## triclinic C14H17N3O3 (P-1)
r2SCAN+rVV10 results
m_e* at 6° from a: 1.6 m₀
effective electron mass along a direction 7° from [010]: 17 m₀

## hexagonal NaClF2 (P63/mmc)
r2SCAN results
m_e* in the ab plane: 1.9 m₀
electron effective mass along [001]: 0.54 m₀

## trigonal Cs2LaTa6O3Br15 (P-31c)
r2SCAN+rVV10 results
m_e* in the ab plane: 14 m₀
electron effective mass along [001]: 1.4 m₀

## rhombohedral CsRu(PO4)2 (R-3)
r2SCAN results
m_e* in the ab plane: 1.8 m₀

## orthorhombic Ba2ReH7 (Fmm2)
r2SCAN results
electron effective mass along [001]: 0.69 m₀
effective electron mass in the b direction: 0.81 m₀
electron effective mass along [100]: 2.0 m₀

## CaMgGe2S6 (C2/c)
r2SCAN results
m_e* along [10−1]: 0.37 m₀
m_e* at 24° from the ab-plane normal: 0.67 m₀
effective electron mass in the b direction: 0.85 m₀

## monoclinic Cs(NH3)OH (C2/m)
r2SCAN+rVV10 results
effective mass m_n* for electrons 16° away from the c axis: 0.39 m₀
m_e* (16° from a*): 0.45 m₀
effective electron mass in the b direction: 0.52 m₀

## rhombohedral CsTl2PBr6 (R3m)
r2SCAN+rVV10 results
m_e* in the ab plane: 0.43 m₀
electron effective mass along [001]: 3.9 m₀

## weberite-type La3TaO7
r2SCAN results
electron effective mass along [001]: 0.86 m₀
effective electron mass in the b direction: 3.6 m₀
electron effective mass along [100]: 4.6 m₀

## triclinic C15H12N2O6 (P-1)
r2SCAN+rVV10 results
m_e* (14° from a*): 8.9 m₀
effective electron mass along a direction 10° from [010]: 14 m₀

## CdBeSe2 (Cm)
r2SCAN results
electron effective mass along [001]: 0.17 m₀
effective electron mass in the b direction: 0.19 m₀
electron effective mass perpendicular to the bc plane: 0.22 m₀

## orthorhombic Cr3BO6 (Pnma)
r2SCAN+U results
electron effective mass along [100]: 12 m₀
electron effective mass along [001]: 37 m₀

## hexagonal W3Te2Se4 (P-6m2)
r2SCAN+rVV10 results
m_e* in the ab plane: 0.32 m₀

## triclinic C9H6N2O (P-1)
r2SCAN+rVV10 results
m_e* at 8° from a: 12 m₀
electron effective mass m* along a direction tilted 8° from the reciprocal axis b*: 35 m₀

## monoclinic C10H6N8 (P21/c)
r2SCAN+rVV10 results
m_e* at 10° from a: 2.5 m₀
m_e* at 10° from the ab-plane normal: 4.0 m₀
effective electron mass in the b direction: 5.9 m₀

## tetragonal Sr(PF6)2 (P-4m2)
r2SCAN+rVV10 results
m_e* in the ab plane: 0.64 m₀
electron effective mass along [001]: 0.67 m₀